Computed values

## NbTaP2 (C2/m, No. 12)
DFT-LDA results
energy of formation: -0.65 eV per atom

## InCaNH2 (P-6m2, No. 187)
PBE+D3(BJ) results
energy of formation: 0.10 eV per atom

## In4Al4As7Sb (Pm)
GGA-PBE results
energy of formation: -0.31 eV per atom

## RbKGe2O3 (R-3m, No. 166)
MACE-MPA-0 (machine-learned potential) results
energy of formation: -1.57 eV per atom

## Nb2O5 (I4/mmm)
SevenNet-l3i5 (machine-learned potential) results
energy of formation: -2.43 eV per atom
expt.: Nb2O5 (high-temperature form, P2/m): formation enthalpy -454 kcal/mol (298 K)

## Fe3S4 (Fd-3m)
GGA-PBE results
remark: doubtful: it includes the strain energy of another functional's geometry
energy of formation: -0.36 eV per atom

## GeS (R3m, No. 160)
PET-OMAD-S (machine-learned potential) results
remark: doubtful: it includes the strain energy of another functional's geometry
energy of formation: -0.28 eV per atom
expt.: GeS (orthorhombic, Pnma): formation enthalpy -69 kJ/mol

## YSc5N6 (P2/m, No. 10)
SevenNet-l3i5+D3(BJ) (machine-learned potential) results
energy of formation: -2.05 eV per atom

## V2W2S5Te3 (Cm, No. 8)
r2SCAN+D3(BJ) results
energy of formation: -0.70 eV per atom

## ZnCoGe4 (I4/mcm, No. 140)
GGA-PBE results
energy of formation: 0.03 eV per atom

## Pb2SeTe (R-3m, No. 166)
GGA-PBE results
energy of formation: -0.49 eV per atom

## CdSe5 (Pmn2_1, No. 31)
PET-OMat-S (machine-learned potential) results
remark: doubtful: it includes the strain energy of another functional's geometry
energy of formation: -0.01 eV per atom

## MnNa2Ge3O9 (P6_3/m, No. 176)
PBE+U results
energy of formation: -2.02 eV per atom

## Ta2GeC (Immm, No. 71)
PET-OMAD-S (machine-learned potential) results
energy of formation: -0.17 eV per atom

## Sc11Mn3Os (Fm-3m)
GGA-PBE results
energy of formation: -0.06 eV per atom

## SnPbSSe (Amm2, No. 38)
rev-vdW-DF2 results
energy of formation: -0.53 eV per atom